Computed values

the fourth transition state in the aqueous cleavage of the Si-H bond of Si(GeH3)F2-H (a cluster model of SiGe) by F⁻ (3 further explicit waters, etchant at 1 mol/L, associative path; at this point: Si-H breaks and 3 H transfers) was studied in ωB97M-V/SMD//B3LYP-D4, where its Wiberg index of the scissile Si–H bond to the leaving group equals 0.45, its q_IAO(central Si) equals 1.59 e and its q_IAO(leaving H) equals -0.30 e.
cubic nickel monoaluminide (NiAl) (space group Pm-3m) (under uniaxial compression along [110], all other stress components relaxed) was studied in r²SCAN, where its min. phonon freq. (12% compressive strain, small-supercell q-points, excl. Γ acoustic modes, imaginary if < 0) equals 2.45 THz.
the product complex of the gas-phase ligand exchange Cu(acac)2 + AlH3 → CuH(acac) + AlH2(acac) (doublet; acac: acetylacetonate) was studied in PW6B95-D3(BJ)//ωB97X-D3(BJ) (remark: not checked against measurements), where its enthalpy at 298 K with respect to the infinitely separated reactants equals -211.5 kJ mol⁻¹.
the gas-phase dissociation Al(iBu)Cl2 → Al(iBu)Cl + Cl was studied in r²SCAN-D4//ωB97X-D3(BJ) (remark: not checked against measurements), where its dissociation energy at 0 K equals 5.01 eV.
Within r²SCAN, an In atom (with a share of the trapped electrons; neighbours O at 2.18, 2.21, 2.24 and 2.30 Å; nearest metal Zn at 2.70 Å; 3.6 Å from the defect) at interstitial H (charge -1; as a hydroxyl; nearest metals Zn at 2.3 Å, Zn at 2.4 Å, Zn at 2.5 Å, Zn at 2.7 Å and Zn at 2.9 Å) in amorphous oxide of In and Zn in the atomic ratio 1:3 (remark: such values missed their lab check, which had only other elements; a learned potential made the glass; it may ionize in a larger cell; metals trap two of the electrons, and in HSE06 such forms are almost never as stable as charge +1; includes a lasting rearrangement of the glass) is found to have a ¹¹⁵In quadrupole coupling C_Q (eQV_zz/h) of -115 MHz and a η (EFG) of 0.85.
Within optB86b-vdW on r²SCAN geometries, vacancy-assisted Mo migration in trigonal tantalum hemicarbide (Ta2C) (space group P-3m1) (Ta-site substitutional–vacancy pair, vacancy also on the Ta site) (remark: the same calculation in r2SCAN missed its lab check) is found to have an activation energy for diffusion with a frozen-in vacancy concentration of 3.04 eV.
The N interstitial (N(i)) in zinc-blende gallium(III) phosphide (space group F-43m) (most stable configuration on the diffusion path) was studied in HSE (remark: not checked against measurements), where its defect relaxation volume for q = 0 equals 10.8 Å3.
Al on Ti's site in tetragonal SrTiO3 (space group I4/mcm) (charge +1, spin 1, about C1 symmetry, nucleus: O with 1 Al at 1.94 Å, 1 Ti at 2.15 Å and 3 Sr at 2.75 to 2.82 Å, with the most spin, mean of 2 alike) was studied in DD-PBE0 on HSE06 geometries (remark: some of the distortion may be the host's own), where its Fermi contact hyperfine coupling a_iso of ¹⁷O equals -15.6 MHz, its axial component of the ¹⁷O hyperfine tensor, (A∥ − A_iso)/2 equals -49.6 MHz, its ¹⁷O quadrupolar coupling constant C_Q equals -11.6 MHz and its integrated spin magnetization in the atom's Voronoi volume equals 0.654 electrons.